ordered Mg0.5Zn0.5O (space group P4/mmm) was studied in DFT (PBEsol), where its average volume per atom equals 9.5 Å³/atom.